First-principles data

- BeSe(110) covered by KCl(110): r2SCAN+rVV10 work of separation W_sep 0.317 J/m^2, d_min (film–substrate) 2.03 angstrom, dipole-induced potential shift at the interface -1.90 eV
- Ba2TiO4(10-1) covered by Bi2Sn2O7(110): r2SCAN+rVV10 work of separation W_sep 0.827 J/m^2, d_min (film–substrate) 2.02 angstrom, dipole-induced potential shift at the interface 0.845 eV